Simulation summary

At the optB88-vdW level, bismuth-site tin ($\mathrm{Sn_{Bi}}$) in Bi1 Cu1 Sr1 (space group P-6m2, hexagonal) (substitution level 1/8) (remark: doubtful) shows a DOS near E$_F$ (about ±0.4 eV) of 0.281 states/eV per atom.
According to SCAN+rVV10, titanium-site bismuth ($\mathrm{Bi_{Ti}}$) in MoSi2-type Ti$_2$Pd (space group I4/mmm, tetragonal) (5.56% Bi-doped) has a DOS near E$_F$ (about ±0.4 eV) of 0.770 states/eV per atom.